{"formula": "monoclinic CsK₃Sc₂In₂O₈", "sg": "C2/m, #12", "xc": "HSE06 hybrid DFT", "average distance from K to its 6 nearest neighbors [Å]": 2.810, "average distance from Cs to its 6 nearest neighbors [Å]": 2.810}